Calculated properties

layered hexagonal ZnS alloyed with Cd (8.33% of the cation sublattice), flat layers imposed, 0 GPa, Zn44Cd4S48 quasirandom supercell, single configuration by HSE06 on r²SCAN+rVV10 geometries (remark: not checked against measurements) → VBM relative to wurtzite, aligned at the anions 0.05 eV, conduction band edge position relative to the wurtzite conduction band edge, aligned at the anions -0.71 eV
rock salt ZnO with Si on 2.08% of the cation sites and compensating vacancies on 2.08% of the cation sites, stress-free, one quasi-random Zn46SiO48 cell by HSE06 on r²SCAN+rVV10 geometries (remark: not checked against measurements) → VBM relative to wurtzite, aligned at the anions -0.12 eV, conduction band edge position relative to the wurtzite conduction band edge, aligned at the anions 0.25 eV
Sc-doped zinc-blende Zn0.67Mg0.33O (8.33% of cation sites) with 4.17% compensating cation vacancies, 0 GPa, Zn26Mg16Sc4O48 quasirandom supercell, single configuration by HSE06 on r²SCAN+rVV10 geometries (remark: not checked against measurements) → VBM relative to wurtzite, aligned at the anions 0.15 eV, conduction band edge position relative to the wurtzite conduction band edge, aligned at the anions -0.12 eV
layered hexagonal (held flat) Zn0.67Mg0.33O with In on 8.33% of the cation sites and compensating vacancies on 4.17% of the cation sites, stress-free, one quasi-random Zn26Mg16In4O48 cell by HSE06 on r²SCAN+rVV10 geometries (remark: not checked against measurements) → VBM relative to wurtzite, aligned at the anions 0.05 eV, conduction band edge position relative to the wurtzite conduction band edge, aligned at the anions 0.09 eV